Simulation summary

compound & theory & remark & conduction offset (film less substrate) [eV] \\
\hline
GeSb₂Te₄(0001) (R3̄m) on a CuAlO₂(101̄0) (P6₃/mmc) substrate & r2SCAN+rVV10 with HSE06 band edges & this method missed its lab check & -1.87 \\
GaSe(0001) (P6₃/mmc) on a Bi₂O₂Se(101) (I4/mmm) substrate & r2SCAN+rVV10 with HSE06 band edges & - & 0.32 \\
I4/mmm Bi2O2Se(103) on P-4m2 AlGaAs2(100) [zincblende (110)] & r2SCAN+rVV10 with HSE06 band edges & this method missed its lab check & -1.57 \\
SnO(001) (P4/nmm) on a PbS(100) (Fm3̄m) substrate & r2SCAN+rVV10 with HSE06 band edges & this method missed its lab check & -0.13 \\
AlN(101̄0) (P6₃mc) on a PbSe(100) (Fm3̄m) substrate & r2SCAN+rVV10 with HSE06 band edges & this method missed its lab check & 3.29 \\
SiGe(110) (F4̄3m) on a BiGaO₃(001) (Pcca) substrate & r2SCAN+rVV10 with HSE06 band edges & this method missed its lab check & 0.22 \\
BiPO₄(0001) (P3₁21) on a XeF₂(110) (I4/mmm) substrate & r2SCAN+rVV10 with HSE06 band edges & - & 1.94 \\
R-3m LaCuO2(01-12) on P4/nmm BiOBr(001) & r2SCAN+rVV10 with HSE06 band edges & this method missed its lab check & 3.27 \\
Bi₁₂SiO₂₀(110) (I23) on a BaTe₂(112) (I4/mcm) substrate & r2SCAN+rVV10 with HSE06 band edges & - & -0.48 \\
Ba₂BiSbO₆(101̄4) (R3̄) on a HfPdSn(110) (F4̄3m) substrate & r2SCAN+rVV10 with HSE06 band edges & this method missed its lab check & -0.05 \\
ZnSiAs₂(100) (I4̄2d) on a GaP(100) (F4̄3m) substrate, coincidence cell 2 & r2SCAN+rVV10 with dielectric-dependent hybrid r2SCAN band edges & not checked against measurements & -0.13 \\
I4/mmm Bi2O2Se(101) on Pnma BaH2(100) & r2SCAN+rVV10 with HSE06 band edges & - & -2.37 \\
SiB₃(010) (Imma) on a Ba₂CaWO₆(112) (I4/m) substrate & r2SCAN+rVV10 with HSE06 band edges & this method missed its lab check & -0.04 \\
Bi₂Se₃O₁₀(100) (C2/c) on an InNbO₄(110) (P2/c) substrate & r2SCAN+rVV10 with HSE06 band edges & this method missed its lab check & -0.44 \\
PbSe(100) (Fm3̄m) on a RbCl(100) (Fm3̄m) substrate & r2SCAN+rVV10 with HSE06 band edges & this method missed its lab check & -3.10 \\
PbS(100) (Fm3̄m) on a ZrOS(100) (P2₁3) substrate & r2SCAN+rVV10 with HSE06 band edges & this method missed its lab check & -1.46 \\
SiGe(110) (F4̄3m) on a GaP(110) (F4̄3m) substrate & r2SCAN+rVV10 & not checked against measurements & -0.33 \\
I4/mmm Bi2O2Se(103) on P-4m2 AlInP2(100) [zincblende (110)] & r2SCAN+rVV10 with HSE06 band edges & - & -1.54 \\
CaSnO₃(100) (Pnma) on a PbSe(110) (Fm3̄m) substrate & r2SCAN+rVV10 with HSE06 band edges & this method missed its lab check & 0.89 \\
Ba₂PbO₄(001) (I4/mmm) on a GeSb₂Te₄(0001) (R3̄m) substrate & r2SCAN+rVV10 with HSE06 band edges & this method missed its lab check & 0.59 \\
CuAlO₂(011̄2) (R3̄m) on a CaMg₂Bi₂(0001) (P3̄m1) substrate & r2SCAN+rVV10 with HSE06 band edges & this method missed its lab check & -0.11 \\
KTbS₂(101̄4) (R3̄m) on a TlBiS₂(101̄4) (R3̄m) substrate & r2SCAN+rVV10 with HSE06 band edges & 4f levels left out; this method missed its lab check & 1.49 \\
SnS(100) (Pnma) on a MgB₇(001) (Imma) substrate & r2SCAN+rVV10 with HSE06 band edges & this method missed its lab check & -0.25 \\
RbI(110) (Fm3̄m) on a Bi₄Si₃O₁₂(110) (I4̄3d) substrate & r2SCAN+rVV10 with HSE06 band edges & this method missed its lab check & 0.47 \\
Bi₁₂GeO₂₀(100) (I23) on a Ca₃VN₃(100) (Cmcm) substrate & r2SCAN+rVV10 with HSE06 band edges & - & -0.86 \\
Cmc21 Bi2GeO5(100) on I-42m Cu2HgGeS4(001) & r2SCAN+rVV10 with HSE06 band edges & - & -0.63 \\
CsPbCl₃(110) (Pm3̄m) on a RbHgF₃(110) (Pm3̄m) substrate & r2SCAN+rVV10 with HSE06 band edges & this method missed its lab check & 0.40 \\
SrV₂O₆(100) (Pnma) on a GeSb₂Te₄(0001) (R3̄m) substrate & r2SCAN+rVV10 with HSE06 band edges & this method missed its lab check & 0.16 \\
GeSb₂Te₄(0001) (R3̄m) on a SrSiO₃(101̄) (C2/c) substrate & r2SCAN+rVV10 with HSE06 band edges & this method missed its lab check & -2.79 \\
PbS(100) (Fm3̄m) on a CdAs₂O₆(101̄2) (P3̄1m) substrate & r2SCAN+rVV10 with HSE06 band edges & this method missed its lab check & -0.46 \\
Y₂O₃(110) (Ia3̄) on a Bi₁₂SiO₂₀(110) (I23) substrate & r2SCAN+rVV10 with HSE06 band edges & - & 1.68 \\
CeO₂(111) (Fm3̄m) on a Bi₂O₂Se(101) (I4/mmm) substrate & r2SCAN+rVV10 with HSE06 band edges & - & 0.22 \\